1. C₄₄H₂₆ (space group P1̄): r2SCAN+rVV10 C 2p PDOS per atom integrated over occupied states 3.0, centroid of the occupied C 2p PDOS (E_VBM = 0) -5.84 eV, H 1s PDOS per atom integrated over occupied states 0.7, centroid of the occupied H 1s PDOS (E_VBM = 0) -6.47 eV
2. Zn₃Ga₃Al (space group R3̄): DFT-r2SCAN colour parameter L* 96, CIELAB a* 0.00, CIE 1976 b* coordinate -1, chroma C* 1
3. Fe3Co (space group P4/nmm): DFT-r2SCAN absorptive part of the interband relative permittivity at 0.5 eV 25, absorptive part of the interband relative permittivity at 0.75 eV 19, absorptive part of the interband relative permittivity at 1 eV 21, absorptive part of the interband relative permittivity at 1.25 eV 23, absorptive part of the interband relative permittivity at 1.5 eV 21, absorptive part of the interband relative permittivity at 2 eV 17
4. Rb₃TiSe₃ (space group C2/m): r2SCAN+rVV10 hole mass 5° off the ab-plane normal 13 m_0, hole effective mass at 5° from the a axis 42 m_0
5. Ce2NSBr2 (space group Pmc21): r2SCAN+rVV10 closest Ce–N contact distance 2.25 Å, closest Ce–S contact distance 2.76 Å, closest Ce–Br contact distance 2.89 Å
6. Li₂NpSnCl₈ (space group P1̄): r2SCAN+rVV10 electron effective mass along a direction 19° from [100] 24 m_0, electron effective mass at 17° from [11̄1] 32 m_0
7. CrAsTe (space group Pca2₁): r2SCAN shifted to the HSE06 gap n(0) 3.95, high-frequency dielectric constant ε_∞ 15.6, n(589 nm) 5.03, static electronic birefringence 0.051, optical birefringence at 589 nm 0.142, direct absorption onset at α = 1 μm⁻¹ 1.48 eV
8. SrLaCuRuO₆ (space group Pc): DFT-r2SCAN magnetic moment per atom 0.00 μ_B/atom
9. Mg₂FePt₉ (space group P4/mmm): DFT-r2SCAN N(E_F) including spin-orbit coupling 0.81 per eV per atom, binding energy per atom relative to free atoms (SOC included) 5.02 eV/atom
10. Sr₂RuGa₆ (space group P3̄m1): DFT-r2SCAN volume-specific absorption cross-section σ_abs/V of a small sphere in H₂O (400–700 nm) 17 μm²/μm³, volume-specific absorption cross-section σ_abs/V of a small sphere in H₂O (700–1350 nm) 3.5 μm²/μm³
11. Ta₃Ru₂Pt (space group Pmma): DFT-r2SCAN optical dielectric constant (real part, 633 nm) 4.8, imaginary relative permittivity (2nk) at 633 nm 26
12. V₂Mn₂₁C₆ (space group P1): DFT-r2SCAN plasma frequency 0.91 eV, r.m.s. Fermi speed 0.85 ×10⁵ m/s, ρ·λ 54.4 ×10⁻¹⁶ Ω m², smallest intraband plasma frequency 0.81 eV, maximum plasma energy ħω_p 1.02 eV, ρλ along the most favorable axis 45.8 ×10⁻¹⁶ Ω m²
13. Ca3Mg2Pd4 (space group C2/m): DFT-r2SCAN partial DOS of Ca 3d states at E_F per eV and Ca atom 0.36, partial DOS of Pd 4d states at E_F per eV and Pd atom 0.15
14. Ra₂IBrF₂ (space group P4mm): r2SCAN+rVV10 Br quadrupolar coupling constant C_Q (absolute value) 10.3 MHz, maximum bromine nuclear quadrupole resonance (NQR) frequency 5.13 MHz, principal EFG component V_zz at the F site -0.67 ×10²¹ V/m², asymmetry parameter of the electric field gradient at F 0.48
15. Cu(NO₃)₂·6H₂O (space group P1̄): r2SCAN+U+rVV10 O 2p PDOS per atom integrated over occupied states 4.8, centroid of the occupied O 2p PDOS (E_VBM = 0) -3.72 eV
16. Zr₂Nb₂Ru (space group I4/mmm): DFT-r2SCAN absorptive part of the interband relative permittivity at 0.5 eV 99, absorptive part of the interband relative permittivity at 0.75 eV 62, absorptive part of the interband relative permittivity at 1 eV 39, absorptive part of the interband relative permittivity at 1.25 eV 34, absorptive part of the interband relative permittivity at 1.5 eV 27, absorptive part of the interband relative permittivity at 2 eV 26
17. BaCaZn2In2 (space group P-3m1): DFT-r2SCAN absorptive part of the interband relative permittivity at 3 eV 11, absorptive part of the interband relative permittivity at 5 eV 4.0
18. MgGa₁₂ (space group Im3̄): DFT-r2SCAN ⟨q_Bader⟩(Mg) 1.58 e, ⟨q_Bader⟩(Ga) -0.13 e
19. hexagonal MnFeP: DFT-r2SCAN J_s 1.53 T, spin polarization ratio at the Fermi level 18 %
20. B33 ZrNi (space group Cmcm): DFT-r2SCAN N(E_F) 0.49 per eV per atom
21. Sr₂Pd₃As₃ (space group Immm): DFT-r2SCAN optical dielectric constant (real part, 633 nm) 0.77, imaginary relative permittivity (2nk) at 633 nm 12
22. InV₃O₉ (space group C2/c): DFT-r2SCAN single-crystal elastic constant C11 51.8 GPa, single-crystal elastic constant C12 23.4 GPa, single-crystal elastic constant C13 11.9 GPa, single-crystal elastic constant C22 76.8 GPa, single-crystal elastic constant C23 27.8 GPa, single-crystal elastic constant C33 53.5 GPa
23. LaCu4GeP2 (space group P4/nmm): DFT-r2SCAN worst-axis resistivity scaling figure of merit ρ_0 × λ 18.6 ×10⁻¹⁶ Ω m²
24. Y12Co5Ga (space group Immm): DFT-r2SCAN ⟨q_Bader⟩(Co) -2.04 e, ⟨q_Bader⟩(Ga) -2.41 e